{"formula": "Fm-3m Au(110) on P42/n Ag4SiO4(111)", "xc": "r2SCAN+rVV10 with HSE06 band edges", "remark": "this method failed a lab check: a barrier's change between two metals on one substrate", "n-SBH [eV]": 1.02, "p-SBH [eV]": 0.778}
{"formula": "cubic SnF3(111) with a hexagonal WS2(0001) overlayer", "xc": "r2SCAN+rVV10 with HSE06 band edges", "VBM of WS2 relative to SnF3 [eV]": 2.11, "CBM of WS2 relative to SnF3 [eV]": -0.357}
{"formula": "orthorhombic Co2Si(001)/orthorhombic antiperovskite Ba3GeO(010) interface", "xc": "r2SCAN+rVV10", "remark": "this method failed a lab check: work of separation", "W_sep [J/m2]": 1.56}
{"formula": "tetragonal BaTe3(100)/trigonal Sm2O2S(0001) interface", "xc": "r2SCAN+rVV10", "W_sep [J/m2]": 0.288, "shortest interfacial contact distance [angstrom]": 2.50, "interface dipole [eV]": 0.292}
{"formula": "L12 NbRh3(111)/hcp Tl(0001) interface", "xc": "r2SCAN+rVV10", "W_sep [J/m2]": 2.36, "shortest interfacial contact distance [angstrom]": 2.67, "ΔΦ (NbRh3 relative to Tl) [eV]": 1.51}
{"formula": "rhombohedral Ca2PI(10-14)/tetragonal BaTiO3(100) interface", "xc": "r2SCAN+rVV10", "W_sep [J/m2]": 1.08, "shortest interfacial contact distance [angstrom]": 2.26, "interface dipole [eV]": 0.154}
{"formula": "cubic BaF2(111) with a rhombohedral NiBr2(0001) overlayer", "xc": "r2SCAN+rVV10 with HSE06 band edges", "VBM of NiBr2 relative to BaF2 [eV]": 1.78, "CBM of NiBr2 relative to BaF2 [eV]": -3.78}
{"formula": "Sr-terminated SrZrO3(010) (orthorhombic perovskite structure)/Pt(111) interface", "xc": "r2SCAN+rVV10", "interface spacing [angstrom]": 2.40}